Calculated properties

We ran r2SCAN+rVV10 on pyrite-type RuS2 (110) in Pa-3 and found that its surface energy per unit area is 1.94 J/m2.